Computed values

Heusler TiRu2Al | RPBE | bulk modulus B 196 GPa
SnO (Pmn21), +0.5% biaxial strain in the (010) plane | PBE+D3(BJ) | static dielectric constant ε0 14.8; vs observed: unstrained SnO (tP4, P4/nmm): static permittivity = 9.72
ordered Si0.5Ge2.5P4 (Pm, #6) | HSE06 | theoretical band gap 0.39 eV
Eu1 Ga3 Ir2 (Cmcm, #63) | PBE+U | lattice parameter a 10.07 Å | b lattice parameter 7.989 Å | length of lattice vector c 5.689 Å
Cr1 Mg2 Mo1 O8 (I-4m2, #119) | PBE (remark: doubtful) | harmonic mean of the directional hole effective masses 6.144 m_e
Al2 As1 B2 N3 (Pmm2, #25) | HSE06@PBE | theoretical band gap 1.61 eV
Na6 O8 Sn1 W1 (P2, #3), biaxially strained by +2.4% in the (001) plane | PBEsol | E(ε) − E(0) 7.519 meV atom⁻¹ | average in-plane stress (σxx + σyy)/2 (tensile > 0) 3.878 GPa
Hf2 N6 Nb1 Ti3 (C2/m, #12), biaxially strained by -1% in the (001) plane | r²SCAN | lattice parameter a 15.90 Å | b lattice parameter 3.069 Å | length of lattice vector c 5.379 Å | mass density 9.084 g/cm^3 | average distance from each atom to its closest neighbor 2.158 Å | shortest Hf–neighbor distance in the first coordination shell 2.152 Å
ordered Hf0.5Zr0.25Ti0.25Si (Pm, #6), biaxially strained by +0.75% in the (100) plane | PBEsol | distance from hafnium to the furthest atom in its first coordination sphere 2.911 Å | strain component in the direction normal to (100) -0.393 %
ordered In0.75Ga0.25As (R3m, #160) | PBE | lattice parameter a 4.305 Å | length of lattice vector c 42.16 Å | mass density 5.256 g/cm^3 | average distance from each atom to its closest neighbor 2.606 Å | shortest Ga–neighbor distance in the first coordination shell 2.493 Å | distance from gallium to the furthest atom in its first coordination sphere 2.595 Å
C1 Hf1 Ti1 (R3m, #160) | PBE | volume per atom 14.8 Å^3/atom
Cu1 F2 K1 (P4/mmm, #123) | SevenNet-l3i5 (machine-learned potential) (remark: without LO-TO splitting) | maximum zone-center phonon frequency (no LO-TO splitting) 320 cm⁻¹